Compound	Space group	Functional	Result	expt.
cubic Laves phase NaAu$_{2}$	-	DFT-PBEsol	mass density 11.68 g/cm3; DOS at the Fermi level 0.25 per eV per atom	-
CuTaTc$_{2}$S$_{4}$	P-1	DFT (r2SCAN)	mass density 6.91 g/cm3; energy above the convex hull of competing phases -61 meV/atom; cohesive energy 5.34 eV per atom	-
CdRh$_{2}$S$_{4}$	Fd-3m	r2SCAN+rVV10	mass density 5.65 g/cm3; energy above the convex hull of competing phases 4 meV/atom; cohesive energy 4.29 eV per atom	-
KNb$_{2}$S$_{4}$	Pmm2	DFT (r2SCAN)	mass density 3.68 g/cm3; energy above the convex hull of competing phases -58 meV/atom; cohesive energy 5.10 eV per atom; DOS at the Fermi level 0.38 per eV per atom	-
ZrRhGa	Pnma	DFT-PBEsol	mass density 8.77 g/cm3; DOS at the Fermi level 0.52 per eV per atom	-
KNaZnO2	C2/c	DFT (r2SCAN)	mass density 3.55 g/cm3; energy above the convex hull of competing phases -13 meV/atom; cohesive energy 3.34 eV per atom	-
As$_{4}$Se$_{6}$	Fd-3m	r2SCAN+rVV10	mass density 3.48 g/cm3; energy above the convex hull of competing phases 145 meV/atom; cohesive energy 2.84 eV per atom	As4Se6 (amorphous): density 4.61 g/cm³ (298 K); As4Se6 (phase not stated): cohesive energy 2.93 eV per atom (heats of formation)
SnGeSeS	P21/m	r2SCAN+rVV10	mass density 5.18 g/cm3; cohesive energy 3.69 eV per atom	-
LaNiGaGe	Cmcm	DFT (LDA)	mass density 7.67 g/cm3; DOS at the Fermi level 0.54 per eV per atom	-
InZrF$_{7}$	P2$_{1}$	r2SCAN+rVV10	mass density 4.68 g/cm3; energy above the convex hull of competing phases 20 meV/atom; cohesive energy 5.16 eV per atom	-
ordered Sr$_{0.2}$Ca$_{0.8}$O	I4/m	r2SCAN+rVV10	mass density 3.80 g/cm3; energy above the convex hull of competing phases 24 meV/atom; cohesive energy 5.71 eV per atom	-
Ca$_{2}$NdMg$_{4}$Ge$_{4}$	Immm	DFT-PBEsol	mass density 4.22 g/cm3; DOS at the Fermi level 0.29 per eV per atom	-